Computed values

Q: What does r2SCAN meta-GGA give for FeIrTiZn in F-43m (spins tetrahedral)?
A: The total magnetic moment per atom is 0.00 μB per atom.

Task: estimate the optB86b-vdW result for Au2MnF6 in C2/m.
Answer: total magnetic moment per atom 0.33 μB per atom

Task: estimate the HSE06 hybrid DFT result for CeORuSb in P4/nmm (on the lattice of CeRuAsO).
Answer: total magnetic moment per atom 0.25 μB per atom

Task: estimate the r2SCAN meta-GGA result for Ni₄Pd₅ in Immm.
Answer: total magnetic moment per atom 0.58 μB per atom

Task: estimate the HSE06 hybrid DFT result for F₆NaRbRh in P312.
Answer: total magnetic moment per atom 0.11 μB per atom

Q: What does HSE06 hybrid DFT give for M-GdNbO₄?
A: The total magnetic moment per atom is 1.17 μB per atom.

Q: What does r2SCAN+SOC give for BCFeHf in P4/nmm (+1.5% biaxial strain in the (001) plane) (remark: not the ground state)?
A: The total magnetic moment per atom is 0.33 μB per atom.

Task: estimate the PBEsol+SOC result for Se₂V in P4₂/mnm.
Answer: total magnetic moment per atom 0.08 μB per atom